Calculated properties

* Co2MnP2W (space group Pmn2_1, No. 31): MACE-MPA-0 (machine-learned potential) cell volume per atom 11.6 A^3/atom
* SnGeSi2O8 (space group Imm2), +2% biaxial strain in the (010) plane: rigid-ion Morse (force field) energy difference ΔE with respect to the unstrained lattice 14.01 meV/atom, direction-averaged in-plane stress σ_ip (positive for tension) 11.23 GPa
* MnTiO2Br2 (space group Pmm2), +1% uniaxial strain along [100]: DFT-LDA (remark: doubtful: the gap is so narrow that the bands may be crossed or inverted) computed electronic band gap 0.03 eV
* AlIn2O6Sc (space group R3, No. 146), +2% strain along the [0001] axis, no transverse cell relaxation: MACE-MPA-0 (machine-learned potential) energy difference ΔE with respect to the unstrained lattice 3.488 meV/atom, applied uniaxial stress (σ > 0 for tension) 4.806 GPa
* cubic BaSnO3 (space group Pm-3m): DFT (PBEsol) computed electronic band gap 0.69 eV; vs experiment: band gap 3.1 eV (perovskite)
* Ag5CuSn2 (space group Pmm2, No. 25): DFT (PBE) lowest zone-centre optic mode frequency (negative when imaginary) 51.01 cm^-1
* SeSnTe3W (space group P3m1, No. 156), at 3 GPa: DFT-LDA computed electronic band gap 0.00 eV
* GeSi5W3 (space group Fmm2, No. 42), (001) biaxial strain, ε = +1.5%: DFT (PBEsol) energy difference ΔE with respect to the unstrained lattice 9.471 meV/atom, direction-averaged in-plane stress σ_ip (positive for tension) 7.248 GPa
* ordered Mg0.2Zn0.8O (space group Imm2, No. 44), +2.4% strain applied along the [010] axis: DFT (PBEsol) cell volume per atom 11.9 A^3/atom
* Ru4Co3Ni (space group P4/mmm), on the lattice of Fe4Co3Ni: DFT (PBEsol) magnetic moment per atom 0.57 μ_B/atom
* Br2Cl2MnZn (space group C2/m, No. 12), using the MnNiCl2Br2 cell parameters: DFT-LDA computed electronic band gap 0.71 eV
* FeB-type titanium monosilicide: DFT-LDA density of states N(E) averaged over approximately E_F ± 0.2 eV 0.300 states/eV per atom
* In6P3As2Sb (space group P-4m2), -3.6% uniaxial strain along [110]: r2SCAN meta-GGA cell volume per atom 27.8 A^3/atom
* Mo3ReS5Se3 (space group P3m1), +1.6% biaxial strain in the (0001) plane, other dimensions held: PBE+D3(BJ) magnetic moment per atom 0.04 μ_B/atom
* AlAsGaN (space group P3m1, No. 156): DFT (PBEsol) cell volume per atom 16.1 A^3/atom
* Al6CuNi (space group P-6m2, No. 187): PET-OMat-S (machine-learned potential) lowest zone-centre optic mode frequency (negative when imaginary) -105.3 cm^-1
* ordered Al0.125In0.125Ga0.75Sb0.75As0.25 (space group Imm2, No. 44): r2SCAN meta-GGA computed electronic band gap 0.00 eV
* B4Co4Pr (space group P4_2/n, No. 86): DFT (PBE) cell volume per atom 10.6 A^3/atom
* WReSe4 (space group P-6m2), at 3 GPa: PBE+D3(BJ) length of lattice vector a 3.225 Å, c lattice constant 12.41 Å, crystal density 10.19 g/cm³, average nearest-neighbour interatomic distance 2.522 Å, distance from rhenium to the closest atom in its first coordination shell 2.520 Å, largest Re–ligand distance in the first coordination shell 2.520 Å
* ordered LiBr0.75Cl0.25 (space group Pm-3m, No. 221): MS2 computed electronic band gap 6.07 eV
* Ag2Au3Pd4Sn3 (space group P-3m1, No. 164), (11-20) biaxial strain, ε = +2.4%: rSCAN density of states N(E) averaged over approximately E_F ± 0.4 eV 0.381 states/eV per atom
* F6InScTl2 (space group Fm-3m, No. 225): PET-OMat-S (machine-learned potential) elastic stiffness constant C11 58.54 GPa, elastic stiffness constant C12 23.60 GPa, elastic stiffness constant C44 -13.27 GPa
* CHfN5V5 (space group P3m1, No. 156), using the HfMo5CN5 cell parameters: DFT (PBE) average nearest-neighbour interatomic distance 2.163 Å, ⟨d_NN⟩ (V site, 6-fold coordination) 2.171 Å
* Nb5Ta (space group P2/m, No. 10): r2SCAN+rVV10 density of states N(E) averaged over approximately E_F ± 0.2 eV 1.309 states/eV per atom
* HfMoN2 (space group P-3m1): DFT (PBE) E_f -0.84 eV per atom
* manganese diselenide (space group Pa-3, No. 205): DFT-LDA computed electronic band gap 0.00 eV
* FH2Sc (space group P4/mmm, No. 123): PET-MAD-S 1.6 (machine-learned potential) (remark: without LO-TO splitting) maximum zone-center phonon frequency (no LO-TO splitting) 1396 cm^-1
* BiInMn2O6 (space group R3, No. 146): CHGNet 0.3.0 (machine-learned potential) elastic stiffness constant C44 33.43 GPa, ν_H 0.353, longitudinal sound speed in the polycrystalline material 4.449 km/s, S-wave velocity of the polycrystalline material 2.123 km/s, θ_D^el 305.5 K
* Ge2N4Sn (space group Imma, No. 74), (001) biaxial strain, ε = +1%: DFT (PBEsol) cell volume per atom 11.2 A^3/atom
* N8SiZr5 (space group F-43m, No. 216): DFT (PBE) (remark: doubtful) B_0 210 GPa
* ScInN2 (space group R-3m): PET-OMat-S+D3(BJ) (machine-learned potential) lowest zone-centre optic mode frequency (negative when imaginary) 143.4 cm^-1
* lithium thiogallate (space group P3m1, No. 156): DFT (PBE) lowest zone-centre optic mode frequency (negative when imaginary) 79.68 cm^-1